compound, symmetry, method, result
Ca2ScPuO6, P2_1/c, r2SCAN+U, 2p orbital population per O atom (occupied states) 4.9; centre of gravity of the occupied O 2p states with respect to the top of the valence band -2.22 eV
Mn2ZrAl, Fm-3m, DFT (r2SCAN), imaginary part of the interband dielectric function at 0.5 eV 54; imaginary part of the interband dielectric function at 0.75 eV 72; imaginary part of the interband dielectric function at 1 eV 34; imaginary part of the interband dielectric function at 1.25 eV 20; imaginary part of the interband dielectric function at 1.5 eV 18; imaginary part of the interband dielectric function at 2 eV 11
Rb2PbBr6, Fm-3m, r2SCAN+rVV10, me* 0.23 m_0
Ba2RhZnN, P2_1/m, r2SCAN+rVV10, E_f -0.47 eV/atom
La2Au4Zn3Ge, P-4m2, DFT (r2SCAN), shear modulus 19.6 GPa; modulus of elasticity in tension 55.2 GPa; Poisson's ratio 0.41; calculated density 10.7 g/cm³; bulk modulus 96.9 GPa; AU 1.1
C18S2F10, P-1, r2SCAN+rVV10 shifted to the HSE06 gap, refractive index at 589 nm for light polarized at 36° to a 1.51; n(589 nm) at 3° from the b axis 2.18; refractive index at 28° from [001] at a wavelength of 589 nm 2.51
In2S5, C2/c, DFT (r2SCAN), r2SCAN band gap without spin-orbit coupling 1.42 eV
YPdCuGe2, I-4m2, DFT (r2SCAN), ωp 5.50 eV; rms Fermi velocity ⟨v_F²⟩^(1/2) 7.96 ×10⁵ m/s; product of resistivity and mean free path 13.2 ×10⁻¹⁶ Ω m²; min. plasma freq. 4.88 eV; Drude plasma energy (maximum over directions) 6.56 eV; resistivity–mean free path product along the best axis 9.31 ×10⁻¹⁶ Ω m²